Computed values

According to DFT (r2SCAN), oxygen-site phosphorus (P(O)) (next to 2 Ru) in RuTiBa2O6 (P4/mmm, No. 123) (substituted fraction x = 1/18) has a substitution energy E_sub of 4.52 eV.
According to DFT (PBEsol), barium-site yttrium (Y(Ba)) (14-fold site) in SnGa5Ba5 (P-6m2, No. 187) (substituted fraction x = 1/15) has a substitution energy E_sub of 0.20 eV.